Computed values

Compound; Case; Theory; Remark; ¹⁷⁷Hf isotropic hyperfine parameter a_iso [MHz]; Axial hyperfine constant b of hafnium-177 with A∥ = a + 2b [MHz]
baddeleyite-type hafnia; B interstitial (B_i), charge -2, spin 1/2, about C1 symmetry, nucleus: Hf with 7 O at 2.05 to 2.24 Å, 4.72 Å from the atom with the most spin; r2SCAN on HSE06 geometries; "hardly checked against measurements for such a metal; this charge is never the stable one; the orbital term is left out, and may be large; the isotropic part lacks core polarization"; 19.5; 1.29